Ba2ZrO3 (Immm) by r²SCAN => calculated band gap 0.0 eV
orthorhombic KAlOS (Cmce) by r²SCAN => mass per unit volume 2.20 g/cc, E_compound − E_competing phases 91 meV atom⁻¹, atomization energy per atom 4.72 eV atom⁻¹